Compound	Space group	System	Theory	Remark	Result
Hf₄GeSn₃	P4̄3m, cubic	-	DFT-r2SCAN	without LO-TO splitting	ω_max(Γ) 198 cm⁻¹
RaBaSe2	R-3m	on the lattice of RaSrSe2	r²SCAN+SOC	-	calculated minimum vertical band gap 2.226 eV
B₂AsSb	P4̄m2, tetragonal	+1.5% shear strain between [100] and [001]	PET-OMat-S (machine-learned potential)	-	lattice thermal conductivity (κxx + κyy + κzz)/3 at 300 K 247.1 W/m-K; κL (⊥ c, 300 K) 283.0 W/m-K; lattice contribution to the c-axis thermal conductivity at 300 K 175.3 W/m-K; average lattice thermal conductivity of the isotopically pure crystal at 300 K 312.4 W/m-K
In₂Te₅	C2/m, monoclinic	+1.5% uniaxial strain along [010]	rVV10	-	total energy per atom referenced to zero strain 1.022 meV/atom; uniaxial stress σ (positive in tension) 0.612 GPa